DFT results

α-cristobalite SiO2(101) with 4.9 single silanols per nm², reaction O-SiHCl(OH)* + H2O → O-SiH(OH)2* + HCl (co-reactant's ligand exchange; following O-H* + SiHCl3 → O-SiHCl2* + HCl and then O-SiHCl2* + H2O → O-SiHCl(OH)* + HCl; the grafted Si is bonded to one O of the surface), 1.63 nm² cell by r2SCAN+rVV10 -> zero-point correction to the barrier height measured from the adsorbed reactants 0.03 eV, ΔZPE‡ relative to the separated reactants 0.14 eV, ΔE_ZPE for reactant adsorption before reaction 0.11 eV, ZPE correction to the reaction energy from separated reactants to separated products -0.04 eV
β-Si3N4(0001) with 6.0 NH2 and 6.0 NH per nm², reaction N-Zr(NMe2)3* + N2H4 → N-Zr(NMe2)2(NHNH2)* + HNMe2 (co-reactant's ligand exchange; following N-H* + Zr(NMe2)4 → N-Zr(NMe2)3* + HNMe2; the grafted Zr is bonded to one NH and one NH2 of the surface), 1.50 nm² cell by r2SCAN+rVV10 -> zero-point correction to the barrier height measured from the adsorbed reactants -0.14 eV, ΔZPE‡ relative to the separated reactants -0.11 eV, ZPE correction to the reaction energy from separated reactants to separated products 0.01 eV
bare wurtzite ZnO(10-10), reaction NH3 → NH2* + H* (dissociative adsorption), 1.34 nm² supercell by r2SCAN+rVV10 -> zero-point correction to the barrier height measured from the adsorbed reactants -0.16 eV, ΔZPE‡ relative to the separated reactants -0.04 eV, ΔE_ZPE for reactant adsorption before reaction 0.12 eV, ΔZPE of reaction from the separated reactants to the product 0.04 eV